At the DFT-HSE06 level, an O vacancy near the interface of orthorhombic Hf0.5Zr0.5O2(100) on amorphous SiO2 (1.8 Å into the amorphous SiO2 from interface 1, total charge 0, reaction: Si-Si + H2O → Si-OH + H-Si) (remark: one path at one site in one model; not checked against measurements) shows an energy of the initial state with respect to the neutral site plus free H2O of -0.48 eV, a ΔETS vs. neutral site + H2O(g) of 1.74 eV and a relative energy of the final state (zero: separated neutral site and H2O gas molecule) of -0.14 eV. According to DFT-HSE06, a regular Al-O bond near the interface of amorphous Al2O3 on bixbyite In2O3(001) (0.4 Å into the amorphous Al2O3 from interface 1, total charge 0, reaction: Al-O + H2O → Al-OH + H-O) (remark: one path at one site in one model; the bonds that change differ from those named; an end point may not be fully relaxed; the path dips below its start; not checked against measurements) has an energy of the initial state with respect to the neutral site plus free H2O of 0.31 eV. According to r2SCAN+rVV10, a regular Si-O bond near the interface of HfO2/SiO2 on Si0.75Ge0.25(001) strained to Si (0.5 Å into the amorphous SiO2 from interface 1, the upper (001) face of Si0.75Ge0.25 against SiO2, total charge 0, reaction: Si-O + H2O → Si-OH + H-O) (remark: one path at one site in one model; not checked against measurements) has an energy of the initial state with respect to the neutral site plus free H2O of -1.84 eV and a ΔETS vs. neutral site + H2O(g) of 0.85 eV. At the RPBE level, a regular As-As bond near the interface of Al2O3 on As-terminated In0.5Ga0.5As(001) (1.2 Å into the In0.5Ga0.5As from interface 1, the upper As-terminated (001) face of In0.5Ga0.5As against Al2O3, total charge 0, reaction: among the atoms of As-As + H2O, a step that breaks As-Al and O-H and forms As-H) (remark: one path at one site in one model; not checked against measurements) shows an energy of the initial state with respect to the neutral site plus free H2O of 0.55 eV and a relative energy of the final state (zero: separated neutral site and H2O gas molecule) of 0.04 eV. At the HISS level, an O vacancy near the interface between monoclinic HfO2(001) and amorphous SiO2, HfO2 on top (6.0 Å into the amorphous SiO2 from interface 1, total charge 0, reaction: Si-Si + H2O → Si-OH + H-Si) (remark: one path at one site in one model; may include a change elsewhere in the stack; not checked against measurements) shows an energy of the initial state with respect to the neutral site plus free H2O of -0.08 eV, a ΔETS vs. neutral site + H2O(g) of 1.99 eV and a relative energy of the final state (zero: separated neutral site and H2O gas molecule) of -0.71 eV. According to DFT-r2SCAN, an O vacancy near the interface of nitrided SiO2 on the polar faces of 4H-SiC (0.4 Å into the amorphous SiO2 from interface 1, the Si face, (0001), of 4H-SiC against nitrided SiO2, total charge 0, reaction: Si-Si + H2O → Si-OH + H-Si) (remark: one path at one site in one model; may include a change elsewhere in the stack; an end point may not be fully relaxed; not checked against measurements) has an energy of the initial state with respect to the neutral site plus free H2O of -0.22 eV, a ΔETS vs. neutral site + H2O(g) of 0.76 eV and a relative energy of the final state (zero: separated neutral site and H2O gas molecule) of -1.18 eV. At the DFT-HSE06 level, a regular Si–O bond near the a-SiO2/a-InGaZnO4 interface (model 2) (2.1 Å into the amorphous SiO2 from interface 1, total charge 0, reaction: Si-O + H2O → Si-OH + H-O) (remark: one path at one site in one model; may include a change elsewhere in the stack; not checked against measurements) shows an energy of the initial state with respect to the neutral site plus free H2O of 0.08 eV, a ΔETS vs. neutral site + H2O(g) of 1.69 eV and a relative energy of the final state (zero: separated neutral site and H2O gas molecule) of 0.64 eV. According to RPBE, regular zinc-oxygen bond near the interface of amorphous HfO2 on amorphous InGaZnO4 (0.4 Å into the amorphous HfO2 from interface 1, total charge 0, reaction: Zn-O + H2O → Zn-OH + H-O) (remark: one path at one site in one model; not checked against measurements) has an energy of the initial state with respect to the neutral site plus free H2O of 0.69 eV, a ΔETS vs. neutral site + H2O(g) of 1.84 eV and a relative energy of the final state (zero: separated neutral site and H2O gas molecule) of 0.65 eV. At the HISS level, regular hafnium-oxygen bond near the interface of amorphous HfO2 on amorphous InGa3Zn2O8 (3.0 Å into the amorphous HfO2 from interface 1, total charge 0, reaction: Hf-O + H2O → Hf-OH + H-O) (remark: one path at one site in one model; an end point may not be fully relaxed; may include a change elsewhere in the stack; the path dips below its start; the reactants have a lower arrangement; not checked against measurements) shows an energy of the initial state with respect to the neutral site plus free H2O of 0.12 eV. According to DFT-r2SCAN, a regular Si-Si bond site in the near-interface region of SiO2 on (001)-oriented Si0.75Ge0.25 pseudomorphically strained to Si (1.6 Å into the Si0.75Ge0.25 from interface 1, total charge 0, reaction: among the atoms of Si-Si + H2O, a step that breaks Si-Si and O-H and forms Si-O, Si-H and Si-O) (remark: one path at one site in one model; not checked against measurements) has an energy of the initial state with respect to the neutral site plus free H2O of -0.28 eV and a relative energy of the final state (zero: separated neutral site and H2O gas molecule) of -0.01 eV. According to HISS, an O vacancy near the SiO2/Si(001) interface (model 2) (1.4 Å into the amorphous SiO2 from interface 1, total charge 0, reaction: Si-Si + H2O → Si-OH + H-Si) (remark: one path at one site in one model; the reactants have a lower arrangement; not checked against measurements) has an energy of the initial state with respect to the neutral site plus free H2O of -0.01 eV. According to HISS, oxygen vacancy near the Si4O5N2/Si(001) interface (4.7 Å into the amorphous Si4O5N2 from interface 1, total charge 0, reaction: among the atoms of Si-Si + H2O, a step that breaks O-H and forms Si-H) (remark: one path at one site in one model; may include a change elsewhere in the stack; not checked against measurements) has an energy of the initial state with respect to the neutral site plus free H2O of 0.10 eV and a relative energy of the final state (zero: separated neutral site and H2O gas molecule) of -3.62 eV.